Simulation summary

* amorphous Ge49Sb6Se27Te18: r2SCAN with HSE06's shift (remark: a learned potential made the glass; this method failed a lab check: Tauc gap, between like materials) calculated Tauc gap 0.508 eV
* Sn0.73Ga0.21Zr0.06Ox glass: r2SCAN with HSE06's shift (remark: a learned potential made the glass) calculated Tauc gap 2.68 eV, refractive index at 633 nm 2.062
* amorphous Si oxynitride with 48% N: r2SCAN with HSE06's shift (remark: a learned potential made the glass) calculated Tauc gap 5.11 eV, refractive index at 633 nm 1.772
* Te0.74Ge0.2Sn0.06 glass: r2SCAN with HSE06's shift (remark: a learned potential made the glass; this method failed a lab check: Tauc gap, between like materials) calculated Tauc gap 0.570 eV
* Hf0.58Y0.3Al0.12Ox glass: r2SCAN with HSE06's shift (remark: a learned potential made the glass) calculated Tauc gap 5.60 eV, refractive index at 633 nm 1.997
* Al0.48Hf0.33Ti0.19Ox glass: r2SCAN with HSE06's shift (remark: a learned potential made the glass) calculated Tauc gap 4.42 eV, refractive index at 633 nm 1.962
* Al0.89Ti0.11Ox glass: r2SCAN with HSE06's shift (remark: a learned potential made the glass) calculated Tauc gap 4.37 eV, refractive index at 633 nm 1.773
* Ta0.5Lu0.33Hf0.17Ox glass: r2SCAN with HSE06's shift (remark: a learned potential made the glass) calculated Tauc gap 4.84 eV, refractive index at 633 nm 2.067
* yttrium hafnium aluminum oxynitride glass (Y0.61Hf0.23Al0.16O0.893N0.481): r2SCAN with HSE06's shift (remark: a learned potential made the glass) calculated Tauc gap 3.65 eV, refractive index at 633 nm 2.203
* silicon aluminum oxynitride glass (Si0.57Al0.43O1.007N0.519): r2SCAN with HSE06's shift (remark: a learned potential made the glass) calculated Tauc gap 5.15 eV, refractive index at 633 nm 1.748
* Hf0.8Ta0.15Zr0.05Ox glass: r2SCAN with HSE06's shift (remark: a learned potential made the glass) calculated Tauc gap 5.15 eV, refractive index at 633 nm 2.119
* hafnium lanthanum zirconium oxynitride glass (Hf0.4La0.36Zr0.24O0.728N0.728): r2SCAN with HSE06's shift (remark: a learned potential made the glass) calculated Tauc gap 3.06 eV, refractive index at 633 nm 2.483
* silicon magnesium oxynitride glass (Si0.84Mg0.16O0.424N0.944): r2SCAN with HSE06's shift (remark: a learned potential made the glass) calculated Tauc gap 4.84 eV, refractive index at 633 nm 1.871
* Si0.52B0.35Al0.13Ox glass: r2SCAN with HSE06's shift (remark: a learned potential made the glass) calculated Tauc gap 7.62 eV, refractive index at 633 nm 1.473
* Ge0.52Zn0.3Hf0.18Ox glass: r2SCAN with HSE06's shift (remark: a learned potential made the glass) calculated Tauc gap 4.13 eV, refractive index at 633 nm 1.874
* silicon strontium boron oxynitride glass (Si0.59Sr0.24B0.17O0.607N0.712): r2SCAN with HSE06's shift (remark: a learned potential made the glass) calculated Tauc gap 4.85 eV, refractive index at 633 nm 1.792
* Se0.39Ge0.34Sb0.27 glass: r2SCAN with HSE06's shift (remark: a learned potential made the glass; this method failed a lab check: Tauc gap, between like materials) calculated Tauc gap 0.482 eV
* silicon calcium yttrium oxynitride glass (Si0.5Ca0.32Y0.18O0.682N0.605): r2SCAN with HSE06's shift (remark: a learned potential made the glass) calculated Tauc gap 4.27 eV, refractive index at 633 nm 1.908
* Sn0.39In0.34W0.15Zr0.12Ox glass: r2SCAN with HSE06's shift (remark: a learned potential made the glass) calculated Tauc gap 3.47 eV, refractive index at 633 nm 2.067
* Te0.33Ge0.31Se0.23In0.13 glass: r2SCAN with HSE06's shift (remark: a learned potential made the glass; this method failed a lab check: Tauc gap, between like materials) calculated Tauc gap 0.738 eV
* amorphous Zr73Y27 oxynitride with 24% N: r2SCAN with HSE06's shift (remark: a learned potential made the glass) calculated Tauc gap 3.50 eV, refractive index at 633 nm 2.308
* yttrium hafnium silicon oxynitride glass (Y0.67Hf0.25Si0.08O1.382N0.188): r2SCAN with HSE06's shift (remark: a learned potential made the glass) calculated Tauc gap 4.24 eV, refractive index at 633 nm 2.044
* hafnium silicon aluminum oxynitride glass (Hf0.86Si0.08Al0.06O1.384N0.39): r2SCAN with HSE06's shift (remark: a learned potential made the glass) calculated Tauc gap 3.98 eV, refractive index at 633 nm 2.201
* Ta0.54Nb0.36Si0.1Ox glass: r2SCAN with HSE06's shift (remark: a learned potential made the glass) calculated Tauc gap 4.37 eV, refractive index at 633 nm 2.051
* amorphous Al91Si9 oxide: r2SCAN with HSE06's shift (remark: a learned potential made the glass) calculated Tauc gap 5.64 eV, refractive index at 633 nm 1.679
* Te0.58Se0.22Ga0.1Si0.1 glass: r2SCAN with HSE06's shift (remark: a learned potential made the glass; this method failed a lab check: Tauc gap, between like materials) calculated Tauc gap 0.894 eV
* silicon boron aluminum oxynitride glass (Si0.77B0.12Al0.11O0.904N0.654): r2SCAN with HSE06's shift (remark: a learned potential made the glass) calculated Tauc gap 5.24 eV, refractive index at 633 nm 1.749
* hafnium aluminum oxynitride glass (Hf0.95Al0.05O1.562N0.276): r2SCAN with HSE06's shift (remark: a learned potential made the glass) calculated Tauc gap 4.35 eV, refractive index at 633 nm 2.198
* amorphous As50Te42Se8: r2SCAN with HSE06's shift (remark: a learned potential made the glass; this method failed a lab check: Tauc gap, between like materials) calculated Tauc gap 0.781 eV
* Zr0.39Al0.31Hf0.3Ox glass: r2SCAN with HSE06's shift (remark: a learned potential made the glass) calculated Tauc gap 5.26 eV, refractive index at 633 nm 2.032
* Pb0.5Nb0.27Hf0.23Ox glass: r2SCAN with HSE06's shift (remark: a learned potential made the glass) calculated Tauc gap 3.45 eV, refractive index at 633 nm 2.240
* Al0.31P0.27B0.26Si0.16Ox glass: r2SCAN with HSE06's shift (remark: a learned potential made the glass) calculated Tauc gap 7.30 eV, refractive index at 633 nm 1.492